At the DFT-HSE06 level, Ru on Zr's site in monoclinic ZrO2 [P21/c] (charge +2, spin 1, about C1 symmetry, nucleus: O with 1 Ru at 2.01 Å and 3 Zr at 2.21 to 2.34 Å, 2.01 Å from the atom with the most spin) (remark: the ground state is unsure) shows a ¹⁷O HFC principal value A_ii (lowest in magnitude) of -3.31 MHz, a ¹⁷O HFC principal value A_ii (second largest in magnitude) of 6.63 MHz, a largest-magnitude principal value of the ¹⁷O hyperfine tensor of -11.8 MHz and an A_iso^core(¹⁷O) of 2.63 MHz.
According to DFT-HSE06, a nearest-neighbor Sc_Hf–Cuᵢ pair in monoclinic hafnia (charge -1, spin 1/2, about C1 symmetry, nucleus: O with 1 Cu at 1.94 Å, 2 Hf at 2.09 to 2.13 Å and 1 Sc at 2.14 Å, 1.94 Å from the atom with the most spin) (remark: this charge is never the stable one) has a ¹⁷O HFC principal value A_ii (lowest in magnitude) of -13.3 MHz, a ¹⁷O HFC principal value A_ii (second largest in magnitude) of -13.7 MHz, a largest-magnitude principal value of the ¹⁷O hyperfine tensor of -47.0 MHz and an A_iso^core(¹⁷O) of 8.98 MHz.
At the DFT-HSE06 level, Y on Al's site next to Y on Al's site in α-Al2O3 [R-3c] (charge +2, spin 1, about C1 symmetry, nucleus: O with 3 Al at 1.85 to 1.90 Å and 1 Y at 2.15 Å, 2.28 Å from the atom with the most spin) shows a ¹⁷O HFC principal value A_ii (lowest in magnitude) of -2.73 MHz, a ¹⁷O HFC principal value A_ii (second largest in magnitude) of -2.79 MHz, a largest-magnitude principal value of the ¹⁷O hyperfine tensor of -42.3 MHz and an A_iso^core(¹⁷O) of 10.8 MHz.
According to DFT-HSE06, Al on Zr's site next to W on Hf's site in HfZrO4 [Pc] (polar orthorhombic phase, Hf and Zr in alternate (001) planes, charge -1, spin 1, about C1 symmetry, nucleus: O with 1 W at 2.05 Å, 1 Al at 2.08 Å, 1 Zr at 2.11 Å and 1 Hf at 2.24 Å, 2.05 Å from the atom with the most spin) has a ¹⁷O HFC principal value A_ii (lowest in magnitude) of -0.19 MHz, a ¹⁷O HFC principal value A_ii (second largest in magnitude) of -2.76 MHz, a largest-magnitude principal value of the ¹⁷O hyperfine tensor of 6.27 MHz and an A_iso^core(¹⁷O) of 1.27 MHz.